DFT results

When Heusler Co₂MnGa (ε_[110] = -0.8%, uniaxial) is calculated with DFT (r2SCAN), the D_calc is 8.839 g cm⁻³, the average distance from each atom to its closest neighbor is 2.449 Å, the shortest bond length from Ga to its first coordination sphere is 2.449 Å, the maximum distance from Ga to its first-shell neighbors is 2.461 Å and the average strain perpendicular to the loading direction is 0.217 %.
When Hf₂Nb₄CN₅ in P3m1 is calculated with DFT (r2SCAN), the D_calc is 10.06 g cm⁻³, the average distance from each atom to its closest neighbor is 2.211 Å, the a is 3.169 Å, the unit cell dimension c is 15.39 Å and the mean bond length between the Nb site and its 6 nearest neighbours is 2.227 Å.
We ran DFT (r2SCAN) on In3Ge in I4/mmm and found that its D_calc is 7.145 g cm⁻³, its average distance from each atom to its closest neighbor is 3.243 Å, its a is 4.586 Å, its unit cell dimension c is 9.219 Å and its mean bond length between the Ge site and its 12 nearest neighbours is 3.248 Å.
We ran DFT (r2SCAN) on Ta₃Ir₆CuAu₂ in Immm and found that its D_calc is 19.57 g cm⁻³, its average distance from each atom to its closest neighbor is 2.707 Å, its a is 4.039 Å, its lattice constant b is 7.473 Å, its unit cell dimension c is 12.11 Å and its mean interatomic distance between copper and its 12 nearest neighbouring atoms is 2.744 Å.
When Ag₂InSn₃ in Fmm2 is calculated with DFT (r2SCAN), the D_calc is 8.125 g cm⁻³, the mean interatomic distance between indium and its 15 nearest neighbouring atoms is 3.422 Å and the mean interatomic distance between tin and its 15 nearest neighbouring atoms is 3.422 Å.
When TiPdPt in P63/mmc is calculated with DFT (r2SCAN), the D_calc is 12.58 g cm⁻³, the average distance from each atom to its closest neighbor is 2.609 Å, the a is 4.445 Å, the unit cell dimension c is 5.390 Å and the mean bond length between the Pd site and its 14 nearest neighbours is 2.869 Å.
When TiReS₂Te₂ in P3m1 is calculated with r²SCAN+D3(BJ), the D_calc is 6.857 g cm⁻³, the average distance from each atom to its closest neighbor is 2.514 Å, the a is 3.483 Å, the unit cell dimension c is 12.75 Å and the mean bond length between the Re site and its 6 nearest neighbours is 2.547 Å.
When Na2AlGaS4 in I-42m is calculated with DFT (r2SCAN), the D_calc is 2.805 g cm⁻³, the average distance from each atom to its closest neighbor is 2.469 Å, the a is 7.264 Å, the unit cell dimension c is 6.079 Å and the mean bond length between the S site and its 2 nearest neighbours is 2.286 Å.